compound & symmetry & system & theory & remark & most positive thermodynamically stable charge state [e] & lowest stable net charge [e] \\
\hline
Mg$_{3}$CdTe$_{4}$ & P$\bar{4}$3m, cubic & Au interstitial, atomically ordered alloy & DD-RSH-CAM & a lower state may be missing; this method missed its lab check & 1 & -1 \\
HZO & P2$_{1}$, monoclinic & Ag dopant on a Hf site, atomically ordered alloy & r²SCAN with HSE06 band edges & - & 1 & -3 \\